Computed values

Within RPBE//rev-vdW-DF2, CH3C(CH3)NCCH2 adsorbed on Si-terminated NiSi2(111) (remark: the same calculation in rev-vdW-DF2 missed its lab check) is found to have a reaction energy to form it from the gases CH4, NH3 and H2 of 6.56 eV.

Within harmonic transition-state theory on r2SCAN+rVV10//rev-vdW-DF2, SiH2CH3* dissociation to SiHCH3* + H* on Ni-terminated δ-Ni2Si(100) (cell axes ordered b < a < c) (remark: the same calculation in rev-vdW-DF2 missed its lab check on barriers) is found to have a log10 of the rate constant of the forward reaction in s⁻¹ at 200 °C of 9.3, a log10 of the rate constant of the forward reaction in s⁻¹ at 300 °C of 10.1, a log10 of the rate constant of the forward reaction in s⁻¹ at 400 °C of 10.6 and a base-10 logarithm of the per-site reverse rate constant in s⁻¹ at 300 °C and unit coverages of 13.1.

the reaction Rh(acac)3* → Rh(CH3C(O)CHC(CH2)O)(acac)2* + H* on Rh(111) precovered with 7.6 H per nm² (1.57 nm² cell, acac: acetylacetonate) was studied in r2SCAN+rVV10//rev-vdW-DF2 (remark: the same calculation in rev-vdW-DF2 missed its lab check on clean surfaces' barriers; any barrier to entering the layer is left out; the slab's lower magnetic state isn't used), where its transition-state energy referenced to the vapor-phase reactant equals -2.51 eV.

a free-standing (100) film of 7 cation layers cut from body-centred tetragonal (P42/mnm) AlN (indices based on a 5.3 × 5.3 × 3.1 Å unit cell, bare surfaces) was studied in r2SCAN+rVV10 (remark: not checked against measurements), where its average surface M–N_3c bond length equals 1.79 Å, its average net atomic charge (Bader) of surface nitrogen with 3 cation neighbors equals -2.35 e, its average surface M–N_4c bond length equals 1.88 Å and its average net atomic charge (Bader) of surface nitrogen with 4 cation neighbors equals -2.42 e.

Within PBEsol ΔSCF on r2SCAN+rVV10 geometries, an N atom (in C12H33HfN4; bonded to H, 2 C and Hf; donating an H bond to O) of reacted Hf(NEtMe)4 (turned into C12H33HfN4 (with H from the slab, on O and Zr)) on hydroxylated monoclinic ZrO2(-111), with 4.5 bridging OH per nm² (coverage 0.75 per nm²) (remark: not checked against measurements; other products may be lower) is found to have a change in N 1s binding energy from its value for N bonded to 2 C and one Hf in tetrakis(ethylmethylamido)hafnium(IV) vapour of 0.99 eV.

Within CCSD(T)//ωB97X-D3(BJ), F atom loss from gaseous SnFCl3 to form SnCl3 (remark: not checked against measurements) is found to have an energy required to break the bond at T = 0 K of 4.71 eV.

Within harmonic transition-state theory on RPBE//rev-vdW-DF2, the reaction CH2CH* → CH2* + CH* on Si-terminated MnP-type RhSi(011) (axes b < a < c) is found to have a log10 of the rate constant of the forward reaction in s⁻¹ at 200 °C of -8.1, a log10 of the rate constant of the forward reaction in s⁻¹ at 300 °C of -4.7, a log10 of the rate constant of the forward reaction in s⁻¹ at 400 °C of -2.3 and a base-10 logarithm of the per-site reverse rate constant in s⁻¹ at 300 °C and unit coverages of 6.1.

the second saddle point on the path by which water, aided by H3PO4, cleaves the Si–N bond of the silicon nitride model compound Si(NHSiH3)(NH2)2-NHSiH3 in aqueous solution (3 further explicit waters, etchant at 1 mol/L, associative path; at this point: H transfer) was studied in ωB97M-V/SMD//B3LYP-D4, where its Si–N(leaving group) Wiberg bond index equals 0.75, its net atomic charge of the silicon centre from intrinsic atomic orbitals equals 1.72 e and its net atomic charge of the leaving N from IAO population analysis equals -1.18 e.

Within scalar-relativistic Hartree-Fock, an isolated pair of neutral Cr and Ru atoms (lowest electronic state found, relative to the separate atoms) (remark: not checked against measurements) is found to have a pair potential V(r) at r = 0.25 Å of 10772.1 eV, a pair potential V(r) at r = 0.3 Å of 7043.8 eV, a pair potential V(r) at r = 0.35 Å of 4710.5 eV, a pair potential V(r) at r = 0.4 Å of 3289.0 eV, a pair potential V(r) at r = 0.45 Å of 2360.7 eV and a pair potential V(r) at r = 0.5 Å of 1732.0 eV.

Sn-N bond breaking by aqueous HCl etchant on surface-oxidized Sn nitride (surface cluster model Sn(OH)3-NHSn(OH)3) (extra explicit H2O: 3, etchant: 1 mol/L, preassociated, pathway: metal binds incoming ligand first) was studied in r2SCAN-D4/SMD//B3LYP-D4 (remark: this method missed its lab check; includes the metal's uptake of water; the metal may hold too few waters; forms with a further bridge, which can be much lower, were left out), where its G(reactant complex) − G(separated reactants) at 25 °C equals -120.1 kJ mol⁻¹, its ΔG‡(TS1) vs. separated reactants (Sn–Cl formation, 25 °C) equals -101.2 kJ mol⁻¹, its G_rel of the intermediate after coordination of a new non-water ligand to the metal and before bond cleavage (25 °C, reference: separated reactants) equals -140.5 kJ mol⁻¹, its G_rel(TS2) at 25 °C (Sn–N bond rupture, isolated reactants = 0) equals -85.6 kJ mol⁻¹ and its ΔG(separated reactants → product complex) at 25 °C equals -137.0 kJ mol⁻¹.

Within ωB97M-V//r2SCAN+rVV10, (cyclopentadienyl)tris(dimethylamido)hafnium adsorbed on a full inhibitor layer of 1,2,4-triazole (bound by triazole + NH2* → C2H2N3* + NH3; 3.4 per nm²), less one molecule per cell, on amorphous Si3N4 with 4.3 NH2 and 4.3 NH per nm² (1.16 nm² cell) (remark: not checked against measurements; one patch of a glass that a learned potential made; the slab has a lower form) is found to have a molecular ΔE_ads (negative for binding) of -1.31 eV.

Within ωB97M-V without VV10//ωB97X-D3(BJ), gaseous SiBr2I (name: dibromoiodosilyl radical) (remark: not checked against measurements) is found to have a rotationally averaged electronic polarisability in the static limit of 16.1 Å³.

Hf_Zn in ZnO (charge +2, atom: Zn with 4 O at 1.93 to 2.09 Å, 3.3 Å from the defect) was studied in PBEsol ΔSCF on r2SCAN geometries (remark: such values missed their lab check, which had only other elements), where its change in zinc 2p binding energy from its perfect-crystal value equals 0.99 eV.

Within HSE06, cation-codoped polar orthorhombic ZrO2 containing La (6.25% of cation sites) and W (3.12% of cation sites) (0 GPa, Zr29La2WO64 quasirandom supercell, single configuration, single domain, 1-axis on the long axis, 3-axis on the polarization vector as defined from cubic fluorite) (remark: not checked against measurements) is found to have an elastic modulus C44 of 80 GPa, an elastic modulus C55 of 61 GPa and an elastic modulus C66 of 95 GPa.

gaseous Zn(OH)2 (name: dihydroxozinc) was studied in ωB97X-D3(BJ), where its Zn–O distance (center to ligand) equals 1.769 Å and its O–Zn–O interatomic angle equals 175 °.

Within rev-vdW-DF2//PBE0-D3(BJ), the gas-phase reaction Al(N(CH3)2)2(hfac) → Al(CH3NCH2)(hfac) + HN(CH3)2 (hfac: hexafluoroacetylacetonate) (remark: not checked against measurements) is found to have a ΔHr(T = 298 K) of 274.0 kJ mol⁻¹.

Within r2SCAN ΔSCF on r2SCAN+rVV10 geometries, a C atom (bonded to H, 2 C and Co; one of 5 alike) of intact adsorbed CoCp2 on clean Ir(111) surface (surface concentration Γ = 0.98 nm⁻²) (remark: its lab check passed, but had no case like this; partly dissociated, with a bond stretched by over 18%) is found to have a binding energy of the C 1s photoemission line (zero at the Fermi level, calibrated using one measured line) of 284.03 eV.

Within HSE06 (relaxed in HSE06), interstitial O in amorphous In-Ga-Zn-O with an In:Ga:Zn atomic ratio of 5:1:6 (at a site where it rests at charge 0 as a peroxide ion, with O bonded to Zn at 2.15 Å, In at 2.26 Å, Zn at 2.45 Å, and O bonded to Zn at 2.01 Å, In at 2.23 Å, Ga at 2.32 Å, Fermi level at the conduction band minimum, against ½O2) (remark: a learned potential made the glass; not checked against measurements, and a related check on crystals missed; one site in one model) is found to have a charged-state formation energy (q = 0) of 0.77 eV and a charged-state formation energy (q = -2) of -0.13 eV.

As_Ga in GaAs (net spin moment: 0 μB for charge +2, 1 μB for charge +1) was studied in HSE06 + one-dimensional multiphonon theory (remark: from an extrapolated curve; other routes probably dominate; such values missed their lab check badly, and real capture can be far faster), where its electron-capture cross section of the +2 charge state at 300 K, direct multiphonon process equals 6.6e-22 cm², its electron-capture cross section of the +2 charge state at 150 K, direct multiphonon process equals 1.2e-24 cm², its electron-capture cross section of the +2 charge state at 450 K, direct multiphonon process equals 4e-20 cm², its Cn (300 K, direct multiphonon capture, defect charge q = +2 before capture) equals 3.2e-14 cm³/s and its Ea of the electron capture cross section around 300 K, defect initially in charge state +2 equals 0.26 eV.

the gas-phase ion-pair formation e⁻ + Ta(NtBu) → Ta⁻ + NtBu⁺ (rearranged) + e⁻ was studied in PBE0-D3(BJ)//ωB97X-D3(BJ) (remark: not checked against measurements; an atom's spin-orbit lowering may be too small), where its thermodynamic threshold energy at 0 K equals 11.46 eV.

the gas-phase dissociative electron attachment e⁻ + Ti(NH2)(NMe2)2 → Ti(NMe2)2 + NH2⁻ was studied in B2GP-PLYP-D3(BJ)//ωB97X-D3(BJ) (remark: not checked against measurements), where its thermodynamic threshold energy at 0 K equals 3.49 eV.

The reaction HfCl4 → HfCl3* + Cl* at a full inhibitor layer of butanal (bound by butanal → C4H7O* + ½ H2; 5.9 per nm²) on clean Mo(110) surface (1.54 nm² periodic slab model) was studied in r2SCAN+rVV10 (remark: not checked against measurements; includes a rearrangement of the surface; the top may be a constrained point on the way into the layer), where its TS energy relative to separated reactants equals 0.22 eV and its transition-state energy difference between the inhibited and uninhibited surfaces (inhibited − uninhibited, each at its best site) equals 3.40 eV.

dissociative electron attachment to gas-phase TeI2 yielding I⁻ and TeI was studied in B2GP-PLYP-D3(BJ)//ωB97X-D3(BJ) (remark: not checked against measurements), where its thermodynamic threshold energy at 0 K equals -1.39 eV.

the Ge–As pair (neutral atoms, isolated) (lowest-energy spin-unrestricted solution found) was studied in scalar-relativistic r2SCAN, where its ⟨S²⟩ at 2 Å equals 0.76.